Compound & Space group & Functional & DOS near E$_{F}$ (about ±0.2 eV) [states/eV per atom] & Isotropic shear modulus μ (Hill approximation) [GPa] & Hill Young's modulus E$_{H}$ [GPa] & Elastic stiffness c11 [GPa] & Elastic stiffness c12 [GPa] & Elastic stiffness c13 [GPa] \\
\hline
La5Au & P4/mmm & DFT-PBEsol & 1.349 & 19.02 & 48.07 & 64.55 & 17.85 & 25.15 \\